Simulation summary

Crystal & Space group & System & Theory & Remark & Hole conductivity effective mass (directional harmonic mean) [m₀] \\
\hline
triclinic GeO$_{8}$Si$_{2}$Sn & P1 & -0.75% uniaxial strain along [001] & GGA-PBEsol & doubtful & 5.211 \\